Calculated properties

formula; system; theory; remark; alloy formation energy referenced to the corresponding MoPBr and WPBr sheets [meV per atom]
MoW3P4Br4; sheet; PW91; doubtful: it includes the strain energy of another functional's geometry; -2.836